Simulation summary

V8C7 in #212, dilute Ba replacing vanadium (Ba_V) / r²SCAN (remark: with a chemical potential of -1.21 eV for the replaced atom) / heat of solution ΔH_sol from the pure element: 8.07 eV
Th7Ir3 in P63mc, (10-11) surface, ending in Ir over 2 Th (out of 3 Th) and 2 Th and, on the other side, ending in Th (out of 3 Th) over Th / r²SCAN / mean surface excess energy per unit area: 1.31 J m-2 / azimuthally averaged mean surface stress (tensile > 0): 1.2 N/m
TiTeSe4 in #12 / r²SCAN+rVV10 / E_exf: 17.7 meV/Å^2 / layer exfoliation energy (ΔE_exf): 74 meV/atom / exfoliation energy relative to a lower-energy bulk stacking: 19.1 meV/Å^2
Hg2Y in #191, (0001) facet, outermost layer 2 Hg, subsurface Y / r²SCAN / work function: 4.3 eV